DFT results

* YGa<sub>2</sub>N<sub>3</sub> (yttrium gallium nitride) (P-3m1, #164): PBE volumetric mass density 6.542 g/cm³, mean NN distance 2.228 angstrom, lattice parameter a 3.219 angstrom, length of lattice vector c 7.645 angstrom, average distance from the Ga site to its 6 nearest neighbors 2.211 angstrom